First-principles data

compound & space group & system & functional & remark & result \\
\hline
Mn2CoO6 & No. 12 & freestanding sheet, 2-layer & r2SCAN+D3(BJ) & not the ground state & electron affinity 7.68 eV \\
Pt8PdAl2 & No. 2 & V_Al[0], 33-atom supercell, elemental reference states & DFT-r2SCAN & - & formation energy E_f 3.36 eV \\
PtSTe & No. 6 & - & r2SCAN-L & - & DOS within ~0.4 eV of E_F 0.314 states/eV per atom \\
ZrV2B2 & No. 139 & Mo_V, 1 out of 10 & optB88-vdW & doubtful: it includes the strain energy of another functional's geometry & substitution energy E_sub 0.17 eV \\